DFT results

RuO<sub>2</sub>/o-Hf<sub>0.5</sub>Zr<sub>0.5</sub>O<sub>2</sub>/RuO<sub>2</sub> stack in short circuit ((001)-oriented Pca2_1 film, O-terminated (100) electrodes), 10 cation planes thick, ordered alloy, rutile RuO2 strained to fit the film, abrupt single-domain model, polarization counted from cubic fluorite, at the interface that the polarization points away from by r2SCAN+rVV10 (remark: not checked against measurements; the film reconstructed here) → interfacial Zr–O contact density (Zr in the film, O in the electrode) 5.0 per nm², minimum distance between Zr in the film and O in the electrode 2.14 Å, average Zr–O contact length (Zr in the film, O in the electrode) 2.32 Å, interfacial Zr–Ru contact density (Zr in the film, Ru in the electrode) 7.6 per nm², minimum distance between Zr in the film and Ru in the electrode 2.93 Å, average Zr–Ru contact length (Zr in the film, Ru in the electrode) 3.36 Å